First-principles data

| Crystal | Case | Functional | Remark | Result |
|---|---|---|---|---|
| (101)-oriented α-cristobalite SiO2 with a single-silanol surface concentration of 4.9 × 10¹⁴ cm⁻² | O atom (in C2H6GaO3; bonded to O and Ga; accepting an H bond from O) of the adsorbed product of the step O-GaMe2* + O3 → O-GaMe(OOOMe)* (earlier: GaMe3 binds at O-H and loses Me as CH4), θ = 0.61 nm⁻² | r2SCAN ΔSCF on r2SCAN+rVV10 geometries | not checked against measurements; the product may have lower forms | O 1s core-level shift (CLS) from O bonded to O in the free O3 molecule -3.98 eV; initial-state (IS) contribution to the O 1s core-electron binding energy (CEBE) shift from O bound to another O atom in gaseous O3 -1.98 eV; final-state relaxation contribution to the O 1s chemical shift referenced to O bonded to O in the free O3 molecule -2.00 eV |
| cubic Sc2O3 | W(i) defect, in the lowest-energy configuration along its migration path | DFT (PBEsol) | the supercell may bias an open shell's anisotropy; not checked against measurements | lowest principal elastic dipole moment at charge +2 and EF = Ev (positive sign: defect expands the lattice) 13.6 eV; middle of the three eigenvalues of the elastic dipole P, charge state q = +2, Fermi level pinned at the VBM, P > 0 for expansion 16.3 eV; maximum principal elastic dipole, charge +2, EF − E_VBM = 0 (positive for expansion) 16.6 eV |